With MACE-MPA-0 (machine-learned potential), we obtain for Ta2Hf3Sc in P-62m, no. 189 (remark: doubtful: the cell is unstable against strain in DFT) a second-order elastic constant C44 of 38.23 GPa, a ν (Hill average) of 0.383, a longitudinal wave velocity of the polycrystalline aggregate of 3.625 km/s, a transverse elastic wave velocity in the polycrystal of 1.576 km/s and a ΘD (elastic) of 192.4 K.
Calculations on anti-Ruddlesden–Popper Ca4As2O in I4/mmm with PET-OMAD-S (machine-learned potential) yield a second-order elastic constant C44 of 39.05 GPa, a ν (Hill average) of 0.208, a longitudinal wave velocity of the polycrystalline aggregate of 5.755 km/s, a transverse elastic wave velocity in the polycrystal of 3.495 km/s and a ΘD (elastic) of 409.8 K.
Calculations on ordered ZnSe0.5Te0.5 in R-3m, no. 166 with PET-OMAD-S (machine-learned potential) yield a second-order elastic constant C44 of 35.73 GPa, a ν (Hill average) of 0.330, a longitudinal wave velocity of the polycrystalline aggregate of 3.868 km/s, a transverse elastic wave velocity in the polycrystal of 1.947 km/s and a ΘD (elastic) of 237.8 K.
With PET-MAD-S 1.6 (machine-learned potential), we obtain for CaY2SnN in P4/mmm a second-order elastic constant C44 of 63.44 GPa, a ν (Hill average) of 0.189, a longitudinal wave velocity of the polycrystalline aggregate of 5.499 km/s, a transverse elastic wave velocity in the polycrystal of 3.405 km/s and a ΘD (elastic) of 397.3 K.